wurtzite Al₀.₆₇Sc₀.₃₃N(0001) capacitor with short-circuited Pt(111) electrodes, 8 cation planes, ordered alloy with zigzag chains of the minority cation, fcc Pt strained to the film, abrupt single-domain model, first metal plane of the top electrode replaced by W, polarization pointing away from the top interface
functional: TASK on r2SCAN+rVV10 geometries
remark: not checked against measurements
top-interface electron Schottky barrier shift with respect to the unmodified interface: -1.37 eV